Calculated properties

Calculations on interstitial Rh in monoclinic HfO2 in P21/c (charge 0, spin 1/2, about C1 symmetry, nucleus: O with 3 Hf at 2.10 to 2.14 Å and 1 Rh at 2.22 Å, 2.22 Å from the atom with the most spin) with HSE (remark: this charge is never the stable one; the sign means little, as η is near 1) yield a quadrupole coupling eQVzz/h of ¹⁷O of 2.50 MHz and a field-gradient asymmetry η of 0.90.
With HSE, we obtain for a Ta$_{Zr}$-Ga$_{Zr}$ pair in m-ZrO$_{2}$ (charge +1, spin 1/2, about C1 symmetry, nucleus: O with 3 Zr at 2.04 to 2.19 Å, 2.74 Å from the atom with the most spin) (remark: a lower, rearranged state exists; the sign means little, as η is near 1) a quadrupole coupling eQVzz/h of ¹⁷O of 1.25 MHz and a field-gradient asymmetry η of 0.94.